First-principles data

formula  system  method  remark  C_Q (e²qQ/h) of ¹⁷O [MHz]  η (EFG)
amorphous InGaZnO$_4$ cooled from the melt at 3 K/ps  O atom (bonded to 1 In and 2 Ga; 2.71 Å from the defect) at interstitial H (charge -1; as a hydroxyl; nearest metals Zn at 2.3 Å, Ga at 2.3 Å, In at 2.5 Å, Ga at 2.8 Å and In at 2.8 Å)  DFT (r2SCAN)  such values missed their lab check; a learned potential made the glass; it may ionize in a larger cell; metals trap two of the electrons, and in HSE06 such forms are almost never as stable as charge +1  5.66  0.46